DFT results

## MgZr2 (R-3m)
DFT-r2SCAN results
intraband plasma frequency: 3.44 eV
root-mean-square Fermi velocity: 4.90 ×10⁵ m/s
ρλ: 20.6 ×10⁻¹⁶ Ω m²
lowest free-carrier plasma energy: 1.60 eV
largest principal plasma frequency: 4.06 eV
product of bulk resistivity and mean free path (ρ_0λ) along the optimal axis: 14.8 ×10⁻¹⁶ Ω m²

## Pd5Pt2Au5 (C2/m)
DFT-r2SCAN results
intraband plasma frequency: 5.13 eV
root-mean-square Fermi velocity: 4.24 ×10⁵ m/s
ρλ: 9.91 ×10⁻¹⁶ Ω m²
lowest free-carrier plasma energy: 4.63 eV
largest principal plasma frequency: 5.52 eV
product of bulk resistivity and mean free path (ρ_0λ) along the optimal axis: 8.54 ×10⁻¹⁶ Ω m²